DFT results

Sc3O3(BO3) in P63/m, temperature: 300 | Boltzmann equation in PET-MAD, on a structure that the potential relaxed and DFT didn't | mean LTC at 300 K (phonon Boltzmann equation, machine-learned force field) 6.63 W m-1 K-1 | highest principal lattice thermal conductivity at 300 K from the Peierls–Boltzmann equation with a machine-learned force field 11.02 W m-1 K-1 | min. principal κL (300 K, BTE, MLIP) 4.44 W m-1 K-1 | ratio of maximum to minimum directional lattice thermal conductivity at 300 K from the Boltzmann transport equation with a machine learning interatomic potential 2.48 | average lattice thermal conductivity without isotope scattering at 300 K from the Boltzmann transport equation with a machine-learned interatomic potential 6.71 W m-1 K-1 | mean relative phonon linewidth at 300 K (BTE, machine-learning potential) 1.5 %
Mg2AlTaO6 in No. 146, temperature: 300 | Boltzmann equation in PET-MAD, on a structure that the potential relaxed and DFT didn't | mean LTC at 300 K (phonon Boltzmann equation, machine-learned force field) 8.46 W m-1 K-1 | highest principal lattice thermal conductivity at 300 K from the Peierls–Boltzmann equation with a machine-learned force field 8.81 W m-1 K-1 | min. principal κL (300 K, BTE, MLIP) 7.77 W m-1 K-1 | ratio of maximum to minimum directional lattice thermal conductivity at 300 K from the Boltzmann transport equation with a machine learning interatomic potential 1.13 | average lattice thermal conductivity without isotope scattering at 300 K from the Boltzmann transport equation with a machine-learned interatomic potential 8.52 W m-1 K-1 | mean relative phonon linewidth at 300 K (BTE, machine-learning potential) 1.4 %
Cs2SbO2(AsO4) in No. 11, temperature: 300 | Boltzmann equation in PET-OMAD, on a structure that the potential relaxed and DFT didn't | mean LTC at 300 K (phonon Boltzmann equation, machine-learned force field) 0.90 W m-1 K-1 | highest principal lattice thermal conductivity at 300 K from the Peierls–Boltzmann equation with a machine-learned force field 1.86 W m-1 K-1 | min. principal κL (300 K, BTE, MLIP) 0.30 W m-1 K-1 | ratio of maximum to minimum directional lattice thermal conductivity at 300 K from the Boltzmann transport equation with a machine learning interatomic potential 6.31 | average lattice thermal conductivity without isotope scattering at 300 K from the Boltzmann transport equation with a machine-learned interatomic potential 0.91 W m-1 K-1 | mean relative phonon linewidth at 300 K (BTE, machine-learning potential) 6.7 %
RhIrSe2S in No. 11, temperature: 300 | Boltzmann equation in PET-MAD, on a structure that the potential relaxed and DFT didn't | mean LTC at 300 K (phonon Boltzmann equation, machine-learned force field) 4.18 W m-1 K-1 | highest principal lattice thermal conductivity at 300 K from the Peierls–Boltzmann equation with a machine-learned force field 6.32 W m-1 K-1 | min. principal κL (300 K, BTE, MLIP) 1.97 W m-1 K-1 | ratio of maximum to minimum directional lattice thermal conductivity at 300 K from the Boltzmann transport equation with a machine learning interatomic potential 3.20 | average lattice thermal conductivity without isotope scattering at 300 K from the Boltzmann transport equation with a machine-learned interatomic potential 4.22 W m-1 K-1 | mean relative phonon linewidth at 300 K (BTE, machine-learning potential) 1.4 %
KSm2CuSe4 in No. 63, temperature: 300 | Boltzmann equation in PET-OMat, on a structure that the potential relaxed and DFT didn't | mean LTC at 300 K (phonon Boltzmann equation, machine-learned force field) 1.15 W m-1 K-1 | highest principal lattice thermal conductivity at 300 K from the Peierls–Boltzmann equation with a machine-learned force field 1.69 W m-1 K-1 | min. principal κL (300 K, BTE, MLIP) 0.87 W m-1 K-1 | ratio of maximum to minimum directional lattice thermal conductivity at 300 K from the Boltzmann transport equation with a machine learning interatomic potential 1.95 | average lattice thermal conductivity without isotope scattering at 300 K from the Boltzmann transport equation with a machine-learned interatomic potential 1.16 W m-1 K-1 | mean relative phonon linewidth at 300 K (BTE, machine-learning potential) 3.7 %
CuZn2RhO4 in No. 164, temperature: 300 | Boltzmann equation in PET-MAD, on a structure that the potential relaxed and DFT didn't | mean LTC at 300 K (phonon Boltzmann equation, machine-learned force field) 27.24 W m-1 K-1 | highest principal lattice thermal conductivity at 300 K from the Peierls–Boltzmann equation with a machine-learned force field 33.17 W m-1 K-1 | min. principal κL (300 K, BTE, MLIP) 15.39 W m-1 K-1 | ratio of maximum to minimum directional lattice thermal conductivity at 300 K from the Boltzmann transport equation with a machine learning interatomic potential 2.15 | average lattice thermal conductivity without isotope scattering at 300 K from the Boltzmann transport equation with a machine-learned interatomic potential 28.41 W m-1 K-1 | mean relative phonon linewidth at 300 K (BTE, machine-learning potential) 0.9 %
BaCo2O4 in No. 11, temperature: 300 | Boltzmann equation in PET-OMat, on a structure that the potential relaxed and DFT didn't | mean LTC at 300 K (phonon Boltzmann equation, machine-learned force field) 14.98 W m-1 K-1 | highest principal lattice thermal conductivity at 300 K from the Peierls–Boltzmann equation with a machine-learned force field 20.37 W m-1 K-1 | min. principal κL (300 K, BTE, MLIP) 5.30 W m-1 K-1 | ratio of maximum to minimum directional lattice thermal conductivity at 300 K from the Boltzmann transport equation with a machine learning interatomic potential 3.84 | average lattice thermal conductivity without isotope scattering at 300 K from the Boltzmann transport equation with a machine-learned interatomic potential 15.01 W m-1 K-1 | mean relative phonon linewidth at 300 K (BTE, machine-learning potential) 1.0 %
TaRuSb in No. 216, temperature: 300 | Boltzmann equation in PET-OMat, on a structure that the potential relaxed and DFT didn't | mean LTC at 300 K (phonon Boltzmann equation, machine-learned force field) 14.89 W m-1 K-1 | highest principal lattice thermal conductivity at 300 K from the Peierls–Boltzmann equation with a machine-learned force field 14.89 W m-1 K-1 | min. principal κL (300 K, BTE, MLIP) 14.89 W m-1 K-1 | ratio of maximum to minimum directional lattice thermal conductivity at 300 K from the Boltzmann transport equation with a machine learning interatomic potential 1.00 | average lattice thermal conductivity without isotope scattering at 300 K from the Boltzmann transport equation with a machine-learned interatomic potential 15.05 W m-1 K-1 | mean relative phonon linewidth at 300 K (BTE, machine-learning potential) 0.6 %
MgB8O6 in No. 12, temperature: 300 | Boltzmann equation in PET-MAD, on a structure that the potential relaxed and DFT didn't | mean LTC at 300 K (phonon Boltzmann equation, machine-learned force field) 26.30 W m-1 K-1 | highest principal lattice thermal conductivity at 300 K from the Peierls–Boltzmann equation with a machine-learned force field 33.51 W m-1 K-1 | min. principal κL (300 K, BTE, MLIP) 13.51 W m-1 K-1 | ratio of maximum to minimum directional lattice thermal conductivity at 300 K from the Boltzmann transport equation with a machine learning interatomic potential 2.48 | average lattice thermal conductivity without isotope scattering at 300 K from the Boltzmann transport equation with a machine-learned interatomic potential 27.67 W m-1 K-1 | mean relative phonon linewidth at 300 K (BTE, machine-learning potential) 0.7 %
GaAlBiSb in No. 160, temperature: 300, grain: 50 | Boltzmann equation in PET-MAD (on a structure that the potential relaxed and DFT didn't) | mean LTC at 300 K (phonon Boltzmann equation, machine-learned force field) 22.10 W m-1 K-1 | highest principal lattice thermal conductivity at 300 K from the Peierls–Boltzmann equation with a machine-learned force field 23.40 W m-1 K-1 | min. principal κL (300 K, BTE, MLIP) 19.3 W m-1 K-1 | ratio of maximum to minimum directional lattice thermal conductivity at 300 K from the Boltzmann transport equation with a machine learning interatomic potential 1.22 | average lattice thermal conductivity without isotope scattering at 300 K from the Boltzmann transport equation with a machine-learned interatomic potential 22.20 W m-1 K-1 | mean relative phonon linewidth at 300 K (BTE, machine-learning potential) 0.5 %
NaCo2AuO4 in No. 187, temperature: 300 | Boltzmann equation in PET-MAD, on a structure that the potential relaxed and DFT didn't | mean LTC at 300 K (phonon Boltzmann equation, machine-learned force field) 41.13 W m-1 K-1 | highest principal lattice thermal conductivity at 300 K from the Peierls–Boltzmann equation with a machine-learned force field 58.64 W m-1 K-1 | min. principal κL (300 K, BTE, MLIP) 6.13 W m-1 K-1 | ratio of maximum to minimum directional lattice thermal conductivity at 300 K from the Boltzmann transport equation with a machine learning interatomic potential 9.56 | average lattice thermal conductivity without isotope scattering at 300 K from the Boltzmann transport equation with a machine-learned interatomic potential 41.16 W m-1 K-1 | mean relative phonon linewidth at 300 K (BTE, machine-learning potential) 0.6 %
Na2CuP in No. 63, temperature: 300 | Boltzmann equation in PET-MAD, on a structure that the potential relaxed and DFT didn't | mean LTC at 300 K (phonon Boltzmann equation, machine-learned force field) 2.93 W m-1 K-1 | highest principal lattice thermal conductivity at 300 K from the Peierls–Boltzmann equation with a machine-learned force field 3.87 W m-1 K-1 | min. principal κL (300 K, BTE, MLIP) 2.45 W m-1 K-1 | ratio of maximum to minimum directional lattice thermal conductivity at 300 K from the Boltzmann transport equation with a machine learning interatomic potential 1.58 | average lattice thermal conductivity without isotope scattering at 300 K from the Boltzmann transport equation with a machine-learned interatomic potential 2.94 W m-1 K-1 | mean relative phonon linewidth at 300 K (BTE, machine-learning potential) 2.5 %
Y3AuSiSe7 in No. 173, temperature: 300 | Boltzmann equation in PET-MAD, on a structure that the potential relaxed and DFT didn't | mean LTC at 300 K (phonon Boltzmann equation, machine-learned force field) 0.91 W m-1 K-1 | highest principal lattice thermal conductivity at 300 K from the Peierls–Boltzmann equation with a machine-learned force field 1.11 W m-1 K-1 | min. principal κL (300 K, BTE, MLIP) 0.81 W m-1 K-1 | ratio of maximum to minimum directional lattice thermal conductivity at 300 K from the Boltzmann transport equation with a machine learning interatomic potential 1.36 | average lattice thermal conductivity without isotope scattering at 300 K from the Boltzmann transport equation with a machine-learned interatomic potential 0.93 W m-1 K-1 | mean relative phonon linewidth at 300 K (BTE, machine-learning potential) 2.5 %
Na2TlYO4 in No. 13, temperature: 300 | Boltzmann equation in PET-MAD, on a structure that the potential relaxed and DFT didn't | mean LTC at 300 K (phonon Boltzmann equation, machine-learned force field) 3.12 W m-1 K-1 | highest principal lattice thermal conductivity at 300 K from the Peierls–Boltzmann equation with a machine-learned force field 3.94 W m-1 K-1 | min. principal κL (300 K, BTE, MLIP) 2.63 W m-1 K-1 | ratio of maximum to minimum directional lattice thermal conductivity at 300 K from the Boltzmann transport equation with a machine learning interatomic potential 1.50 | average lattice thermal conductivity without isotope scattering at 300 K from the Boltzmann transport equation with a machine-learned interatomic potential 3.13 W m-1 K-1 | mean relative phonon linewidth at 300 K (BTE, machine-learning potential) 3.4 %
BiAsO4 in No. 141, temperature: 300 | Boltzmann equation in PET-MAD, on a structure that the potential relaxed and DFT didn't | mean LTC at 300 K (phonon Boltzmann equation, machine-learned force field) 3.42 W m-1 K-1 | highest principal lattice thermal conductivity at 300 K from the Peierls–Boltzmann equation with a machine-learned force field 5.40 W m-1 K-1 | min. principal κL (300 K, BTE, MLIP) 2.43 W m-1 K-1 | ratio of maximum to minimum directional lattice thermal conductivity at 300 K from the Boltzmann transport equation with a machine learning interatomic potential 2.23 | average lattice thermal conductivity without isotope scattering at 300 K from the Boltzmann transport equation with a machine-learned interatomic potential 3.42 W m-1 K-1 | mean relative phonon linewidth at 300 K (BTE, machine-learning potential) 2.8 %
Cs2UO4 in I4/mmm, temperature: 300 | Boltzmann equation in PET-OMat, on a structure that the potential relaxed and DFT didn't | mean LTC at 300 K (phonon Boltzmann equation, machine-learned force field) 3.14 W m-1 K-1 | highest principal lattice thermal conductivity at 300 K from the Peierls–Boltzmann equation with a machine-learned force field 4.32 W m-1 K-1 | min. principal κL (300 K, BTE, MLIP) 0.78 W m-1 K-1 | ratio of maximum to minimum directional lattice thermal conductivity at 300 K from the Boltzmann transport equation with a machine learning interatomic potential 5.55 | average lattice thermal conductivity without isotope scattering at 300 K from the Boltzmann transport equation with a machine-learned interatomic potential 3.15 W m-1 K-1 | mean relative phonon linewidth at 300 K (BTE, machine-learning potential) 3.3 %